DFT results

formula & space group & method & remark & net spin moment [μB per atom] \\
\hline
RbPd3Tl & R-3m & DFT (r2SCAN) & - & 0.00 \\
Eu(NH2)2 & I41/amd & DFT (r2SCAN) & - & 0.99 \\
BaGe₂ & No. 212 & DFT-PBE & - & 0.00 \\
F₆Mn₂Na & No. 1 & r2SCAN+U & the magnetic order is undecided & 1.00 \\
B₂Co₃Ti & No. 166 & DFT-PBE & - & 0.00 \\
Br₆CoNb & No. 5 & r2SCAN+U+rVV10 & the magnetic order is undecided & 0.25 \\
S₃SeZn₄ & No. 215 & hybrid DFT (HSE06) & - & 0.00 \\
Cs₂I₆Ni & No. 225 & DFT (r2SCAN) & - & 0.00 \\
Mg3Ni4Bi3 & P3m1 & DFT (r2SCAN) & - & 0.00 \\
Hf₂Lu₂O₇ & No. 12 & DFT (r2SCAN) & - & 0.00 \\
LaNiO₄Sr & No. 107 & r2SCAN+U & the magnetic order is undecided & 0.14 \\
WOCl3 & Immm & r2SCAN+rVV10 & - & 0.00 \\
PbAu2O2 & C2/c & r2SCAN+rVV10 & - & 0.00 \\
Hf₂LuNaO₆ & No. 146 & DFT (r2SCAN) & - & 0.00 \\
MnO₂ & No. 164 & r2SCAN+U & - & 0.50 \\
HfO₃Pb & No. 74 & DFT-PBE & - & 0.00 \\
LuPdTl & No. 189 & DFT (r2SCAN) & - & 0.00 \\
MnPd3Ge2 & Pnma & DFT (r2SCAN) & the magnetic order is undecided & 0.66 \\
inverse perovskite Ce₃InN & - & DFT (r2SCAN) & the magnetic order is undecided & 0.00 \\
CdMgN₁₂ & No. 82 & DFT (r2SCAN) & - & 0.00 \\
BaPd3Si2 & P6/mmm & DFT (r2SCAN) & - & 0.00 \\
GdRh₃ & No. 166 & DFT (r2SCAN) & - & 1.72 \\
MgMnNi₆ & No. 225 & DFT (r2SCAN) & - & 0.80 \\
AsCl₃O₂ & No. 15 & r2SCAN+D4 & - & 0.00 \\